According to HSE06 on r2SCAN+rVV10 geometries, a 5-layer stack of MoS2 in AbA BcB CbC BcB CbC stacking (sites lettered from the bottom, anions in capitals) (remark: not checked against measurements) has a conduction band minimum at K relative to the top vacuum level of -4.266 eV, a layer 1 character of the conduction-band minimum (bottom layer = 1) of 100 %, a layer 2 character of the conduction-band minimum (bottom layer = 1) of 0.00 %, a layer 3 character of the conduction-band minimum (bottom layer = 1) of 0.00 %, a layer 4 character of the conduction-band minimum (bottom layer = 1) of 0.00 % and a layer 5 character of the conduction-band minimum (bottom layer = 1) of 0.00 %. At the r2SCAN+rVV10 level, 5L-WSe₂ in the AbA/BcB/AbA/CaC/AbA stacking configuration (registry given bottom first, anions in caps) (remark: not checked against measurements) shows a conduction-band minimum (CBM) located 0.56 of the way from Γ to K, measured from the upper-surface vacuum level of -3.816 eV, a layer 1 character of the conduction-band minimum (bottom layer = 1) of 4 %, a layer 2 character of the conduction-band minimum (bottom layer = 1) of 13 %, a layer 3 character of the conduction-band minimum (bottom layer = 1) of 31 %, a layer 4 character of the conduction-band minimum (bottom layer = 1) of 39 % and a layer 5 character of the conduction-band minimum (bottom layer = 1) of 13 %.